Calculated properties

crystal & space group & case & theory & result \\
\hline
zinc-blende ZnTe & - & ε_biax = -3% in the (110) plane, all other strains zero & r²SCAN+D3(BJ) & total energy per atom referenced to zero strain 21.12 meV/atom; mean in-plane stress σ_∥ (positive = tensile) -4.277 GPa \\
rutile HfO₂ & No. 136 & under biaxial strain of -1.5% in the (001) plane & PET-OMat-S (machine-learned potential) & total energy per atom referenced to zero strain 6.606 meV/atom; mean in-plane stress σ_∥ (positive = tensile) -5.634 GPa \\
Mg₂Cd₃ZnTe₆ & No. 21 & +1% strain along [100], no Poisson relaxation & PET-OMAD-S (machine-learned potential) & total energy per atom referenced to zero strain 0.504 meV/atom; stress along the uniaxial loading direction (positive for tension) 0.496 GPa \\
chalcopyrite BeSiN₂ & - & +1.2% uniaxial deformation along [001] & DFT-r2SCAN & total energy per atom referenced to zero strain 1.227 meV/atom; stress along the uniaxial loading direction (positive for tension) 4.058 GPa \\
Ge₃Si₅ & No. 6 & -1.6% uniaxial deformation along [100] & GFN1-xTB (tight binding) & total energy per atom referenced to zero strain 2.100 meV/atom; stress along the uniaxial loading direction (positive for tension) -1.829 GPa \\
Ba₂TiSnO₆ & No. 123 & under biaxial strain of +2% in the (001) plane & BLYP & total energy per atom referenced to zero strain 8.675 meV/atom; mean in-plane stress σ_∥ (positive = tensile) 4.613 GPa \\
Mg₂Pt₃O₈ & No. 166 & under biaxial strain of +2% in the (101̄0) plane & DFT-PBEsol & total energy per atom referenced to zero strain 6.656 meV/atom; mean in-plane stress σ_∥ (positive = tensile) 4.761 GPa \\
HfPtS₄ & No. 10 & under biaxial strain of +3% in the (100) plane & r²SCAN+D3(BJ) & total energy per atom referenced to zero strain 17.39 meV/atom; mean in-plane stress σ_∥ (positive = tensile) 4.395 GPa \\